Calculated properties

Calculations on a single Rh adatom at an A step (with a square microfacet), with Mg in every second site of its edge, of Rh(111) with transition-state theory on r2SCAN+rVV10 with PBEsol's prefactor (remark: this method missed its lab check on barriers; the adatom is metastable, as it's lower once it enters or rearranges the surface; the program warned about an electronic state; the slab's magnetism may be an artefact; the added element's arrangement is assumed; the prefactor is assumed, and may be tenfold off) yield a rate per path of descending the step by exchange (25 °C) of 1.7e+09 s⁻¹, a rate per path of descending the step by exchange (100 °C) of 7.2e+09 s⁻¹, a rate per path of descending the step by exchange (250 °C) of 3.7e+10 s⁻¹ and a rate per path of descending the step by exchange (400 °C) of 9.4e+10 s⁻¹. With r2SCAN+rVV10, we obtain for the reaction O-H* + SiMe3(NMe2) → O-SiMe3* + HNMe2 (SiMe3(NMe2) = (dimethylamino)trimethylsilane) on wurtzite-phase ZnO(0001) hydroxylated to a coverage of 5.6 bridge-bonded OH per nm² (1.08 nm² supercell) (remark: the polar slab has an unscreened field) a H-N distance at the transition state (a bond that the reaction forms) of 1.42 Å, a Si-O distance at the transition state (a bond that the reaction forms) of 1.74 Å, a O-H distance at the transition state (a bond that the reaction breaks) of 1.13 Å and a lower bound on the transition state's imaginary frequency of 376 cm-1. With B2GP-PLYP-D3(BJ)//ωB97X-D3(BJ), we obtain for the gas-phase DI channel e⁻ + RuH₂(PF₃)₂ → 2e⁻ + RuH(PF₃)₂⁺ + H (remark: not checked against measurements) a thermochemical threshold energy at 0 K of 10.02 eV. With harmonic transition-state theory on rev-vdW-DF2, we obtain for AlHF₂(ads) → AlF₂(ads) + H(ads) on the Ru(0001) surface (remark: this method missed its lab check on barriers) a log10 of the forward rate constant in s⁻¹ (200 °C) of 13.0, a log10 of the forward rate constant in s⁻¹ (300 °C) of 13.1, a log10 of the forward rate constant in s⁻¹ (400 °C) of 13.1, a log10 of the backward rate constant in s⁻¹ (300 °C, per site at unit coverages) of 12.6 and a log10 of the reaction probability per collision from the gas (300 °C) of 0.0. With scalar-relativistic CCSD(T), we obtain for a two-atom system of uncharged Sn and Xe in free space (energies in the center-of-mass system, collision at zero impact parameter, lowest state found) (remark: not checked against measurements) a distance of closest approach (at 1 eV) of 2.575 Å, a distance of closest approach (at 3 eV) of 2.295 Å, a distance of closest approach (at 10 eV) of 1.957 Å, a distance of closest approach (at 30 eV) of 1.636 Å, a distance of closest approach (at 100 eV) of 1.290 Å and a distance of closest approach (at 300 eV) of 1.015 Å. Calculations on a Na atom occupying a C lattice site in 4H-silicon carbide (Wyckoff 2b site, 4-fold coordinated by Si, mean neighbour distance 1.88 Å) with DFT-HSE06 yield a distance from the Na atom to its nearest neighbour, Si (charge 0) of 2.35 Å, a displacement of the Na atom from the lattice site (charge 0) of 0.94 Å, a distance from the Na atom to its nearest neighbour, C (charge -1) of 2.35 Å and a displacement of the Na atom from the lattice site (charge -1) of 0.92 Å. Calculations on oxygen vacancy in amorphous gallium–zinc oxide (Ga:Zn atomic ratio 1:2) (site mean) with HISS (remark: a learned potential made the glass; not checked against measurements) yield a transition level below conduction band (+2/0) of 0.58 eV, a transition level below conduction band (+2/0, after any downhill hop at each charge) of 0.45 eV and a transition level below conduction band (+2/0, with both charges kept at one site) of 0.76 eV. With optB88-vdW//rev-vdW-DF2, we obtain for AlH₂(CH₃)(ads) → AlH(CH₃)(ads) + H(ads) on CoAl(110) with mixed Al/Co termination (remark: the same calculation in rev-vdW-DF2 missed its lab check) an activation barrier from the adsorbed reactant of 0.01 eV and an energy of the transition state relative to the gas-phase reactant of -3.49 eV. With transition-state theory on rev-vdW-DF2//r2SCAN+rVV10, we obtain for the reaction O-H* + GaMe3 → O-GaMe2* + CH4 (GaMe3 = trimethylgallium) on amorphous Al₂O₃ film surface with an areal OH density of 7.2/nm² (at a gas pressure of 10 Pa, in a 1.11 nm² simulation cell) (remark: not checked against measurements; one patch of a glass that a learned potential made; the slab has a lower form) a Arrhenius activation energy of desorption of the gaseous product (250 °C) of 0.07 eV and a log10 of the rate constant of desorption of the gaseous product in s⁻¹ (250 °C) of 11.8. With PBEsol Born charges, we obtain for the cell's unreacted Ge-H bonds (1, held in place) around the step GeH3* → GeH* + H2(g) (at the two atoms of one dimer (Ge-GeH3 and Ge-H)) on otherwise H-covered Si(001)-2×1 (2.4 nm² cell) (remark: not checked against measurements; the product may have lower forms; rough, from few k-points) a summed infrared intensity of their stretches (after the step, field normal to the surface) of 19 km/mol. With ωB97M-V//ωB97X-D3(BJ), we obtain for gaseous HfCl(NH2)2⁻ (anion of: diamidochlorohafnium) a ground-state spin multiplicity of 1. With PBE0-D3(BJ)/SMD//B3LYP-D4, we obtain for the aqueous cleavage of the Si-Si bond of SiH(OSiH3)2-SiH3 (a cluster model of silicon's native oxide) by water (in neat water with 3 additional explicit waters, associative route) (remark: this method missed its lab check; the change with temperature is unreliable) a log10 of the Eyring rate per bond in s⁻¹ (80 °C, in pure water) of -3.2 and a log10 of the Eyring rate per bond in s⁻¹ (160 °C, in pure water) of -1.9. Calculations on the etch step *WO + *Cl → WOCl(g) (the W is an adatom, and takes Cl from the terrace) on (110) surface of tungsten carrying 3.5 Cl per nm² on the terrace (1.13 nm² surface cell) with RPBE//r2SCAN+rVV10 (remark: not checked against measurements; the open-shell product is less sure) yield an overall barrier (largest rise from any state to a later one, desorption included) of 5.11 eV. With DFT-PBEsol, we obtain for Ga segregated to a substitutional site at the Σ5 (210)[001] STGB in fcc Al (1 Ga atom per 0.18 nm² of GB, loaded normal to the GB at 0 K, lateral dimensions fixed, 32-site bicrystal, minimum width 4.0 Å, GB spacing 15 Å, strain relative to the clean bicrystal length, tension positive) (remark: not fully relaxed) a normal stress (at 15.75% strain) of 6.1 GPa and a normal stress (at 18% strain) of 6.0 GPa. Calculations on B at the coincidence interface of Mo(110) with Ti-terminated TiN(111) (one solute atom per 0.98 nm², matched at 14:13 surface cells, rotated by 0.8°, TiN strained by 0.2% and -2.7%) with DFT-r2SCAN (remark: not checked against measurements; an idealized interface, with no sites tried inside the TiN) yield a free-surface segregation energy from an interstitial site in bulk Mo (negative if bound) (solute on the Mo fracture surface) of -1.77 eV. With DFT-PBEsol, we obtain for a single W adatom on chlorinated monoclinic HfO2(-111), with 2.3 terminal Cl and 6.9 bridging Cl per nm² (including any reaction with the surface) (remark: the same calculation in r2SCAN+rVV10 missed its lab check; may include a change of the surface itself; it reacts with the surface, and a lower structure may well be missing) a binding energy against the free atom (positive if bound) of 4.58 eV. With scalar-relativistic r2SCAN, we obtain for a two-atom system of uncharged Al and K in free space (putative electronic ground state) a highest occupied orbital energy (2.6 Å apart) of -2.66 eV and a highest occupied orbital energy (2.8 Å apart) of -2.84 eV. Calculations on the aqueous oxidation of the Ge-Si bond of Ge(SiH3)F2-SiH3 (a cluster model of SiGe) by HO2⁻ (3 further explicit waters, etchant at 1 mol/L, multistep oxidation) with ωB97M-V/SMD//B3LYP-D4 (remark: this method missed its lab check; no saddle was found, so a constrained structure stands in for it) yield an electronic energy of the first transition state relative to the separated reactants (Ge-O forms) of -43.2 kJ/mol. With DFT-HSE06, we obtain for a vacancy–vacancy defect pair (V_{N}–V_{Al}) in wurtzite aluminum nitride (minimum-energy configuration at every charge state) (remark: not checked against measurements) a lowest principal value of the elastic dipole (positive if it expands the crystal) (charge -1, Fermi level at the valence band top) of -2.2 eV, a middle principal value of the elastic dipole (positive if it expands the crystal) (charge -1, Fermi level at the valence band top) of 10.7 eV and a highest principal value of the elastic dipole (positive if it expands the crystal) (charge -1, Fermi level at the valence band top) of 11.0 eV. With r2SCAN-D4//PBE0-D3(BJ), we obtain for the gas-phase reaction WCl4(NMe2)2 → WCl3(NMe2)2 + Cl a bond dissociation enthalpy at 298 K of 275.1 kJ/mol. Calculations on the surface reaction SiI₃* → SiI₂* + I* on the Si-terminated IrSi(011) surface (axes b < a < c) with harmonic transition-state theory on rev-vdW-DF2 (remark: this method missed its lab check on barriers; the saddle has no imaginary mode on a rigid slab) yield a log10 of the forward rate constant in s⁻¹ (200 °C) of 12.3, a log10 of the forward rate constant in s⁻¹ (300 °C) of 12.3, a log10 of the forward rate constant in s⁻¹ (400 °C) of 12.3 and a log10 of the backward rate constant in s⁻¹ (300 °C, per site at unit coverages) of 6.1. Calculations on the gas-phase dissociation WF3(OH)⁺ → WF2(OH) + F⁺ with ωB97M-V//ωB97X-D3(BJ) (remark: not checked against measurements; a ground state's spin is unsure) yield a dissociation energy at 0 K of 14.64 eV. With DFT-HSE06, we obtain for a Mo atom occupying an Al lattice site in Al₇BN₈ [Cm] (ordered alloy, Wyckoff position 4b coordinated by 4 N atoms at 1.90 Å on average, using elemental reservoirs) (remark: a hybrid suits this metal reservoir poorly; not checked against measurements) a formation energy with Fermi level in mid gap of 4.19 eV, a most stable charge with Fermi level in mid gap of 1 e, a formation energy with Fermi level at valence band top (charge +3) of -1.98 eV, a formation energy with Fermi level at valence band top (charge +2) of -0.47 eV, a formation energy with Fermi level at valence band top (charge +1) of 1.66 eV and a formation energy with Fermi level at valence band top (charge 0) of 4.92 eV. Calculations on Mg in place of Al paired with a vacancy of N at the 180° domain wall on (10-10) in wurtzite AlN (the zigzag inversion boundary IDB*, charge +2, defect at (0.333, 0.667, 0) and (0.333, 0.667, -0.5) of the non-polar parent's cell, one defect per 93 Å² of wall) with r2SCAN+rVV10 (remark: not checked against measurements; uncorrected for its images' field, which can attract the wall) yield a binding energy to the wall (positive if they attract) of 0.488 eV and a size of its energy difference between the two domains of 0.238 eV.